ordered Hf1.5Zr0.5ZnN (Cm) by BEEF-vdW (remark: doubtful: it includes the strain energy of another functional's geometry) => formation energy -0.9 eV per atom
LaIrIn2 (Cmcm) by GGA-PBEsol => formation energy -0.6 eV per atom
PdSiS3 (C2/m) by rVV10 => formation energy -0.6 eV per atom
CsAuHgTe2 (Cmme) by r²SCAN => formation energy -0.6 eV per atom
KSeO2Br (P2_1/m) by DFT-LDA (remark: doubtful: it includes the strain energy of another functional's geometry) => formation energy -1.3 eV per atom
HfSn2Se5Te (Cm) by optB86b-vdW (remark: doubtful: it includes the strain energy of another functional's geometry) => formation energy -0.6 eV per atom
BaMg2Pt (R3m) by MACE-MPA-0 (machine-learned potential) => formation energy -0.5 eV per atom
Na2HgSiTe4 (I-42m) by MS2 => formation energy -0.4 eV per atom
ordered Ba0.5Ca0.5Ag2S2 (C2/m) by PET-OMAD-S+D3(BJ) (machine-learned potential) => formation energy -1.0 eV per atom
LaAuAgGe2 (I-4m2) by r2SCAN+D3(BJ)-ATM => formation energy -0.6 eV per atom
BiCuSeTe (R-3m) by GGA-PBEsol => formation energy -0.2 eV per atom
TiV2CN2 (P3m1) by r²SCAN => formation energy -1.0 eV per atom
Ti4WCo5 (P4/mmm) by AM05 (remark: doubtful: it includes the strain energy of another functional's geometry) => formation energy -0.3 eV per atom
Cu3Sb (P63/mmc) by MACE-MPA-0 (machine-learned potential) => formation energy 0.1 eV per atom [observed: Cu3Sb (phase not stated): formation enthalpy -2.5 kcal/mol, or -0.0271 eV/atom (298 K)]
Ca2AgIn (P4/mmm) by r²SCAN => formation energy -0.4 eV per atom
ScRhTe (F-43m) by DFT-LDA => formation energy -1.1 eV per atom